Computed values

Calculations on intermetallic Co2AlBi (P2_1) (uniaxially strained by +0.5% along [010]) with PBE yield a longest distance from Al to its first shell of neighbours of 2.786 Å and a mean transverse strain of -0.181 %.

With SCAN, we obtain for the zirconium ruthenium carbide ZrRu3C (Pm-3m) (under +4.5% shear between [001] and [110]) a density of states within about 0.2 eV of the Fermi level of 0.270 states/eV per atom, an energy relative to the unstrained cell of 13.09 meV/atom and a shear stress of 6.910 GPa.